{"compound": "AlMe2Cl adsorbed on α-cristobalite SiO2(101) with 4.9 Cl per nm²", "system": "coverage 0.61 per nm², intact", "method": "RPBE-D3//r2SCAN+rVV10", "remark": "not checked against measurements; counts from the monomer, though the vapour can be largely dimers; at best metastable, as a reacted form is lower in r2SCAN+rVV10", "adsorption energy (negative if bound) [eV]": -0.34}
{"compound": "(0001) face of bare ruthenium", "system": "ordered monolayer of the amine C12H27N (R-NH2 → RNH2*, R = dodecyl), 4.54 molecules per nm², 2 per cell", "method": "optB88-vdW on rev-vdW-DF2 geometries", "remark": "not checked against measurements", "per-molecule reaction energy ΔEr (from the uncoated surface and gaseous reactant, ΔEr < 0 favorable) [eV]": -2.37}